DFT results

## zero-bias junction of w-Al0.67Sc0.33N(0001) with Ti-terminated TiN(111) on both sides, monodomain ordered-alloy ferroelectric (zigzag minority-cation chains) 16 cation layers thick, B1 TiN constrained to its in-plane lattice, abrupt interfaces
PBEsol on r2SCAN+rVV10 geometries results
remark: the same calculation in r2SCAN+rVV10 missed its lab check; the electrode is strained by up to 5.6%; includes any change in the interface's bonding
n-type SBH difference between polarization states (away from minus toward the electrode): -0.98 eV

## the reaction P2* → 2 P* on Si-terminated tetragonal MoSi2(112)
rev-vdW-DF2 results
remark: not checked against measurements; the surface itself rearranges
reaction energy at infinite separation of the adsorbed species: -0.23 eV

## bare Si(100) slab with p(2×2) dimer buckling, N atom (in C6H18N3Sn; bonded to 2 C and Sn) of reacted Sn(NMe2)4 (split into C6H18N3Sn (on Si) and C2H6N (on Si)), adsorption density 0.85 nm⁻²
r2SCAN ΔSCF on r2SCAN+rVV10 geometries results
remark: its lab check passed, but had no case like this; other products may be lower
N 1s XPS peak position on a binding-energy scale zeroed at the adsorbate-free surface's vacuum level and calibrated with one measured line: 403.13 eV

## SiCl4 on the bare In0.5Ga0.5As(110) surface, 0.69 intact molecules per nm²
r2SCAN+rVV10 results
remark: the alloy is an ordered stand-in; at best metastable, as a reacted form is lower in r2SCAN+rVV10
sum of the net atomic Bader charges over the adsorbate: -0.02 e
vacuum level shift ΔE_vac due to adsorption: -0.30 eV

## β-Si3N4 [P63/m], Y on Si's site, charge 0, spin 1/2, about Cs symmetry, nucleus: Si with 4 N at 1.71 to 1.75 Å, 1.73 Å from the atom with the most spin
r2SCAN on HSE06 geometries results
spin density integrated over the atom's Voronoi cell: -0.004 electrons

## niobium palladium arsenide Nb5Pd4As4 [I4/m], cell and coordinates from the r²SCAN meta-GGA
PBEsol + Boltzmann transport with a constant mean free path results
remark: not checked against measurements
transverse orbital magnetoresistance Δρ/ρ at Bλ = 100 T nm (averaged over three axes): 2.3 %
transverse orbital magnetoresistance Δρ/ρ at Bλ = 1000 T nm (averaged over three axes): 66 %
orbital Δρ/ρ (B ∥ I, three-axis average, Bℓ = 100 T nm): 0.89 %
orbital Δρ/ρ (B ∥ I, three-axis average, Bℓ = 1000 T nm): 20 %

## hydroxylated ZrO2(-111) in the monoclinic phase, with 4.5 bridging OH/nm², reaction C4H10O3P* + H2O → BuPO3H2 + OH* at a full inhibitor layer of butylphosphonic acid (bound by BuPO3H2 + OH* → PC4H10O3* + H2O; 4.5 per nm²), slab cell with a surface area of 1.33 nm²
ωB97M-V//r2SCAN+rVV10 results
remark: r2SCAN+rVV10 missed its lab check on layers' densities and losses; a higher saddle may lie on the way; the reference surface relaxed to a lower form
activation barrier relative to the adsorbed state: 0.89 eV
ΔE‡ relative to the separated reactants: 0.50 eV

## Cu (111), bare, reaction Et2S → C4H9S* + H* (by C-H scission; Et2S = diethyl sulfide), slab cell with a surface area of 0.88 nm²
r2SCAN+rVV10 results
C–H separation at the saddle point for the bond that breaks: 1.67 angstrom
minimum possible magnitude of the transition state's imaginary frequency: 970 cm^-1
zero-point energy correction to the transition-state energy relative to the separated reactants: -0.21 eV

## amorphous InGaZnO4 with 6.9×10¹⁴ OH/cm², reaction O-H* + O-GaMe2* → (O)2GaMe* + CH4 (later ligand exchange; following O-H* + GaMe3 → O-GaMe2* + CH4; the grafted Ga is bonded to two O of the surface), lateral cell area of 1.16 nm²
r2SCAN+rVV10 results
remark: not checked against measurements; one patch of a glass that a learned potential made; other bonds change too
reaction energy including product desorption: 0.55 eV
reaction energy, final state = products on the surface before desorption: 0.35 eV
E_des of the gaseous product: 0.20 eV

## Ru(0001), with a quarter layer of O in hcp hollows (2×2), Si atom (bonded to 3 C and Cl) of intact adsorbed SiMe3Cl, coverage 0.99 per nm²
r2SCAN on r2SCAN+rVV10 geometries results
remark: at best metastable, as a reacted form is lower
initial-state Bader charge of Si (no core hole): 2.77 e
Bader atomic charge q(Si) in the core-hole final state, hole charge counted: 1.78 e
Bader electron gain ΔN of the adsorbate in response to core ionization (overestimates the transferred charge): 0.49

## amorphous Ga-Zn mixed oxide with a molar Ga-to-Zn ratio of 2:1, Ga atom (with a share of the trapped electrons; neighbours O at 1.94, 1.94 and 2.23 Å; H at 1.76 Å; nearest metal Ga at 2.50 Å; 1.74 Å from the defect) at an O vacancy holding one H (charge -1; as H on metal; the missing O was bonded to 2 Ga and 2 Zn; nearest metals Ga at 1.1 Å, Ga at 1.7 Å, Zn at 2.5 Å, Ga at 3.2 Å and Zn at 3.4 Å)
LAK ΔSCF on r2SCAN geometries results
remark: not checked against measurements; a learned potential made the glass; metals trap two of the electrons, and in HSE06 such forms are almost never as stable as charge +1; includes a lasting rearrangement of the glass; without the cell's charged background, about 0.2 eV higher per unit of positive charge
ΔEB(Ga 2p) with respect to the pristine-film Ga average: -0.43 eV

## an isolated pair of neutral Al and Tc atoms, lowest electronic state found, the interaction energy over the bare nuclei's repulsion
scalar-relativistic r2SCAN results
remark: not checked against measurements
V(r)/[Z₁Z₂e²/(4πε₀r)] at a separation of 0.2 Å: 0.255
V(r)/[Z₁Z₂e²/(4πε₀r)] at a separation of 0.25 Å: 0.195
V(r)/[Z₁Z₂e²/(4πε₀r)] at a separation of 0.3 Å: 0.153
V(r)/[Z₁Z₂e²/(4πε₀r)] at a separation of 0.35 Å: 0.123
V(r)/[Z₁Z₂e²/(4πε₀r)] at a separation of 0.4 Å: 0.102
V(r)/[Z₁Z₂e²/(4πε₀r)] at a separation of 0.45 Å: 0.0829